We ran PET-OMat-S (machine-learned potential) on Mg3Hf2Ru in P4/mmm, #123 and found that its elastic stiffness coefficient c44 is 34.09 GPa, its Poisson's ratio (Voigt–Reuss–Hill average) is 0.321, its longitudinal sound velocity vl (polycrystalline) is 3.714 km/s, its aggregate shear-wave velocity VS is 1.909 km/s and its Debye temperature from elastic constants is 231.5 K.

We ran PET-OMAD-S (machine-learned potential) on WRh in P4/mmm, #123 and found that its elastic stiffness coefficient c44 is 170.4 GPa, its Poisson's ratio (Voigt–Reuss–Hill average) is 0.280, its longitudinal sound velocity vl (polycrystalline) is 5.291 km/s, its aggregate shear-wave velocity VS is 2.923 km/s and its Debye temperature from elastic constants is 398.2 K.